Calculated properties

| crystal | space group | case | functional | remark | result |
|---|---|---|---|---|---|
| beta-iron tetraphosphide(001) | - | top layer P, then P and Fe, from the bulk band edges | DFT-HSE06 | - | VBM depth below vacuum 6.23 eV |
| SbAsSe3 | Pnma, No. 62 | Se antisite on the As site, in the growth that favours it most | r2SCAN+rVV10 with HSE06 band edges | further charges may be stable | charge-state +1 formation energy (E_F at the VB maximum) 0.30 eV; charge-state 0 formation energy (E_F at the VB maximum) 0.93 eV; charge-state -1 formation energy (E_F at the VB maximum) 1.41 eV |
| alpha-neodymium metaborate | - | substitutional Mg impurity at the Nd site | r2SCAN with HSE06 band edges | further charges may be stable | unpaired electron count excluding 4f shells at charge 0 1; unpaired electron count excluding 4f shells at charge -1 0.00 |
| BiSbTe3 | R3m, No. 160 | - | r2SCAN+rVV10 | - | E_above_hull 2 meV per atom; energy of cohesion 2.77 eV per atom; mass density 6.98 g/cm3; formation enthalpy with spin-orbit coupling -0.157 eV per atom |